- NaLaZr2O6 (Pmn21): r2SCAN meta-GGA energy relative to the R3 phase -15.52 meV per atom